DFT results

LiCa7Te8F48 [I4mm] / DFT-r2SCAN (remark: the magnetic order is undecided) / magnetic moment per atom: 0.0 μB per atom
SrZn₂F₆ [P3̄1m, no. 162] / DFT-r2SCAN / K_0: 75 GPa
MgAl₂GeP₄ (100) surface [Pmn2₁, no. 31] / DFT-r2SCAN / surface energy σ: 0.8 J m-2
Cs2Te2 [Cmce] / r2SCAN+rVV10 / magnetic moment per atom: 0.0 μB per atom
silicon / DFT-r2SCAN / ΔE_f: 0.0 eV/atom
Ti₂WC₃ [P6₃/mmc, no. 194] / DFT-r2SCAN / ΔE_f: -0.7 eV/atom
Ba₆La₃Cu₆Ta₃O₂₅ [Cmmm, no. 65] / DFT-r2SCAN / largest site-resolved magnetic moment: 0.51 Bohr magnetons / magnetization: 0.00 T / absolute spin polarisation at the Fermi level: 0.00 % / magnetic energy difference ΔE = E_other − E_FM (lowest-energy other order): -15 meV per magnetic atom
TiCuGe [P-62m], (11-21) surface / RPBE / H adsorption energy (RPBE): -0.79 eV / N adsorption energy (RPBE): -1.76 eV / RPBE adsorption energy difference E_ads(H) − E_ads(N): 0.97 eV
Mn₃H₁₃P₇O₁₇ [P1, no. 1] / r2SCAN+U+rVV10 / volume: 13 Å³/atom
Bi₂CdO₄ [C2/m, no. 12] / r2SCAN+D4 / shear modulus μ: 30 GPa / Young's modulus E: 77 GPa
Li₂LaAlO₄ [P3₁21, no. 152] / PBEsol, at the ground state's structure / estimated E_C − E_5d(Ce³⁺): 0.43 eV
rubidium niobate [P4mm, no. 99] / DFT-HSE06 / computed band gap E_g: 3.1 eV
Hf₈Ti₈C₇N₈ [R3̄m, no. 166] / DFT-PBEsol / ΔE_f: -1.4 eV/atom
NiIrPd6 [Fm-3m] / DFT-r2SCAN / computed band gap E_g: 0.0 eV
CdZn₃In₂Al₂As₄S₄ (100) surface [P1, no. 1] / DFT-r2SCAN / surface energy σ: 0.3 J m-2
AgCu₂O₄ [P2₁, no. 4] / DFT-r2SCAN / K_0: 98 GPa